Computed values

We ran r2SCAN+U shifted to the HSE06 gap on NiAsO$_{4}$·H$_{2}$O in C2/c and found that its static refractive index n(0) is 2.06, its high-frequency dielectric constant is 4.23, its real refractive index (589 nm) is 2.22, its long-wavelength Δn is 0.330, its birefringence at 589 nm is 0.455 and its threshold energy for direct absorption of 1 per micrometer is 2.69 eV.
We ran r2SCAN shifted to the HSE06 gap on lutetium chromium hydride (Lu$_{2}$CrH$_{6}$) in Fm$\bar{3}$m and found that its static refractive index n(0) is 2.91, its high-frequency dielectric constant is 8.45, its real refractive index (589 nm) is 3.21, its threshold energy for direct absorption of 1 per micrometer is 1.66 eV, its theoretical excess of the optical onset over the energy gap is 0.06 eV and its threshold energy for direct absorption of 10 per micrometer is 1.91 eV.